Simulation summary

formula & symmetry & case & theory & minimum In-Ag distance [Å] & offset Δr(In) from the lattice site [Å] \\
\hline
Ag & Fm-3m & Ga-In pair (Ga on Ag's site and In on Ag's site), 108-site supercell, 4.14 Å apart, on lattice sites 4.11 Å apart, sharing 4 host neighbours & r2SCAN & 2.92 & 0.01 \\